DFT results

| Compound | Case | Method | Electron affinity [eV] |
|---|---|---|---|
| Bi1 Sb1 Se3 | nanosheet | MS2 | 4.86 |